Simulation summary

We ran DFT (PBEsol) on a neutral missing O atom (VO) (site 3 of 9) in monoclinic aluminum oxide Al2O3 (No. 6) (Al-rich limit, 30-atom supercell) and found that its defect formation energy is 1.46 eV. We ran DFT (r2SCAN) on a neutral H interstitial defect (H_{i}) in tetragonal tantalum cobalt phosphide Ta4CoP (No. 124) (24-atom host supercell, chemical potentials taken from the elemental phases) and found that its defect formation energy is 0.06 eV.